With PET-OMat-S (machine-learned potential), we obtain for FeIn5 in I4/mcm a min. optical phonon freq. at Γ (imag. as negative) of 30.62 cm^-1.

Calculations on Co3Cu5 in Pmm2 with SevenNet-0 (machine-learned potential) yield a min. optical phonon freq. at Γ (imag. as negative) of 56.67 cm^-1.

With PET-MAD-S 1.6 (machine-learned potential), we obtain for ordered Mg0.5Hg0.5S0.25Se0.75 in P3m1 a min. optical phonon freq. at Γ (imag. as negative) of 24.40 cm^-1.

With DFT-PBEsol, we obtain for GeHfO4 in Amm2 a min. optical phonon freq. at Γ (imag. as negative) of 11.27 cm^-1, a direction-averaged optical dielectric constant of 2.405 and a directionally averaged long-wavelength refractive index of 1.551.

Calculations on Pt2PdNiSi4 in Pm with MACE-MPA-0 (machine-learned potential) yield a min. optical phonon freq. at Γ (imag. as negative) of 62.67 cm^-1.

With hybrid DFT (HSE06), we obtain for Ta2W2Co in I4/mmm (remark: not the ground state) a min. optical phonon freq. at Γ (imag. as negative) of 102.8 cm^-1.

Calculations on Ba2ZrGeO6 in P4/mmm with rigid-ion Morse (force field) yield a min. optical phonon freq. at Γ (imag. as negative) of -136.3 cm^-1.

With DFT (r2SCAN), we obtain for Ca2BiI in P4/mmm a min. optical phonon freq. at Γ (imag. as negative) of 43.48 cm^-1.

Calculations on NaBaCdP in P4/nmm with DFT-PBEsol yield a min. optical phonon freq. at Γ (imag. as negative) of 30.91 cm^-1.

With DFT-PBEsol, we obtain for 21H-silicon carbide ((0001) plane strained biaxially by +3%, remaining dimensions unchanged) a min. optical phonon freq. at Γ (imag. as negative) of 43.83 cm^-1, a direction-averaged optical dielectric constant of 7.349, a directionally averaged long-wavelength refractive index of 2.711 and a Δn (ne − no) of -0.006. Experimentally, unstrained SiC (2H, P63mc) has a refractive index of 2.6686 (at 500 nm). Experimentally, unstrained SiC (phase not stated) has an electronic permittivity of 6.52 (300 K). Experimentally, unstrained SiC (α (4H or 6H)) has a size of the birefringence of 0.043 (single crystal, at 589 nm).

Calculations on Ir2NiSn in P4/mmm with optB88-vdW yield a min. optical phonon freq. at Γ (imag. as negative) of 77.58 cm^-1.

With SevenNet-l3i5 (machine-learned potential), we obtain for HfWCSi in R3m a min. optical phonon freq. at Γ (imag. as negative) of 104.2 cm^-1.

With BEEF-vdW, we obtain for Ba4CuAuSb2 in P4/mmm a min. optical phonon freq. at Γ (imag. as negative) of 38.56 cm^-1.

Calculations on Sr2CaTl2As4 in C2/m with PET-MAD-S 1.6 (machine-learned potential) yield a min. optical phonon freq. at Γ (imag. as negative) of -27.25 cm^-1.

Calculations on La3Ni2S6 in I4/mmm with DFT-PBEsol yield a min. optical phonon freq. at Γ (imag. as negative) of 50.00 cm^-1.

Calculations on ScCu2TaO6 in R3 with DFT-PBEsol (remark: doubtful) yield a min. optical phonon freq. at Γ (imag. as negative) of 100.6 cm^-1.

With DFT-PBEsol, we obtain for ZrMo2 in Fd-3m (on the lattice of ZrCo2) a min. optical phonon freq. at Γ (imag. as negative) of 135.1 cm^-1.

Calculations on LaMnNP in P4/nmm with DFT (LDA) (remark: doubtful) yield a min. optical phonon freq. at Γ (imag. as negative) of 116.2 cm^-1.

With hybrid DFT (HSE06), we obtain for SrAg2Al2 in P4/nmm a min. optical phonon freq. at Γ (imag. as negative) of 57.61 cm^-1.

With MACE-MPA-0 (machine-learned potential), we obtain for CsGeSb in P63mc a min. optical phonon freq. at Γ (imag. as negative) of 38.13 cm^-1.

Calculations on TiFe2Al in P4/mmm (-1.5% (100) biaxial strain) with DFT (r2SCAN) (remark: doubtful: the run may have ended in a false, metastable or unconverged electronic or spin state) yield a min. optical phonon freq. at Γ (imag. as negative) of -436.4 cm^-1.

Calculations on MgZr3C in Pm-3m with DFT-PBEsol yield a min. optical phonon freq. at Γ (imag. as negative) of 173.6 cm^-1.

Calculations on C10H6Cl2N2S2 in P-1 (at 3 GPa) with r²SCAN+D3(BJ) yield a min. optical phonon freq. at Γ (imag. as negative) of 72.28 cm^-1.

With MACE-MPA-0 (machine-learned potential), we obtain for Hf5RhNi4 in P4/mmm a min. optical phonon freq. at Γ (imag. as negative) of 34.53 cm^-1.

With DFT-PBEsol, we obtain for RbIrS2 in P-3m1 a min. optical phonon freq. at Γ (imag. as negative) of 69.82 cm^-1, a direction-averaged optical dielectric constant of 8.911 and a directionally averaged long-wavelength refractive index of 2.985.

Calculations on Ag3TlGa2Se6 in C2/m with PET-OMAD-S (machine-learned potential) yield a min. optical phonon freq. at Γ (imag. as negative) of 46.75 cm^-1.

Calculations on NaBeAs in P4/nmm with DFT-PBEsol yield a min. optical phonon freq. at Γ (imag. as negative) of 102.2 cm^-1, a direction-averaged optical dielectric constant of 8.501 and a directionally averaged long-wavelength refractive index of 2.916.

With DFT-PBEsol, we obtain for CsRbNaYCl6 in F-43m a min. optical phonon freq. at Γ (imag. as negative) of -38.36 cm^-1, a direction-averaged optical dielectric constant of 2.789, a directionally averaged long-wavelength refractive index of 1.670 and a Δn (ne − no) of 0.000.

Calculations on SrLiSb in P6_3/mmc with MACE-MPA-0 (machine-learned potential) yield a min. optical phonon freq. at Γ (imag. as negative) of 58.07 cm^-1.

Calculations on MnCr2B4 in Immm with MACE-MPA-0 (machine-learned potential) yield a min. optical phonon freq. at Γ (imag. as negative) of 203.5 cm^-1.

With optPBE-vdW, we obtain for La2SnI2 in R-3m a min. optical phonon freq. at Γ (imag. as negative) of 51.46 cm^-1.

Calculations on KHfS2 in R-3m with DFT-PBEsol yield a min. optical phonon freq. at Γ (imag. as negative) of 113.1 cm^-1.